Simulation summary

orthorhombic BaInSb (100) surface (Pnma), 8.2 Å film | PET-OMAD-S (machine-learned potential) | surface formation energy 0.65 J/m²
PbFCl-type CeOCl (100) surface (P4/nmm), 6.0 Å film | PBEsol+SOC | surface formation energy 0.82 J/m²
La2IrRhB2N2 (P-4m2), (001) surface, 22.5 Å film | r²SCAN | surface formation energy 1.03 J/m²
tetragonal NbW3Mo2 (101) surface (P4/mmm), 12.0 Å film | GGA-PBEsol | surface formation energy 3.70 J/m²
monoclinic ScBi3S6 (010) surface (P21/m), 7.7 Å film | BLYP (remark: doubtful: it includes the strain energy of another functional's geometry) | surface formation energy 0.06 J/m²
rhombohedral Sn2AsTe (11-20) surface (R-3m), 6.3 Å film | MACE-MPA-0 (machine-learned potential) | surface formation energy 0.37 J/m²
orthorhombic TaPt2Pd (001) surface (Pmmn), 14.5 Å film | HSE (remark: doubtful: it includes the strain energy of another functional's geometry) | surface formation energy 1.95 J/m²
orthorhombic YZr5In6 (001) surface (Immm), 6.7 Å film | SevenNet-l3i5 (machine-learned potential) | surface formation energy 1.11 J/m²
cubic MnCoPtAl (110) surface (F-43m), 6.3 Å film | LDA (VWN) (remark: doubtful: it includes the strain energy of another functional's geometry) | surface formation energy 2.33 J/m²
monoclinic Bi2Si2O7 (110) surface (C2/m), 11.1 Å film | GGA-PBEsol | surface formation energy 0.63 J/m²
tetragonal MgHf2Zr (110) surface (P4mm), 4.4 Å film | SCAN+rVV10 (remark: doubtful: it includes the strain energy of another functional's geometry) | surface formation energy 1.64 J/m²
IrGeSe (P21), (100) surface, 11.2 Å film | PET-OMAD-S (machine-learned potential) | surface formation energy 0.89 J/m²
tetragonal CaNiAsN (100) surface (P4/nmm), 3.7 Å film | DFT-LDA (remark: doubtful: it includes the strain energy of another functional's geometry) | surface formation energy 1.28 J/m²
cubic TiIrZn2 (110) surface (F-43m), 12.9 Å film | HISS+SOC (remark: doubtful: it includes the strain energy of another functional's geometry) | surface formation energy 1.72 J/m²
Cd3Zn2S3Te2 (I-4m2), (100) surface, 4.2 Å film | HSE | surface formation energy 0.24 J/m²
FeAsSe (P21/c), (001) surface, 10.8 Å film | HSE (remark: doubtful: it includes the strain energy of another functional's geometry) | surface formation energy 0.76 J/m²